DFT results

Hf2CO (R-3m) by DFT-PBEsol → unit-cell parameter a 3.229 Å, lattice parameter c 15.87 Å, crystallographic density D_x 13.38 g cm⁻³, nearest-neighbor distance averaged over all atoms 2.257 Å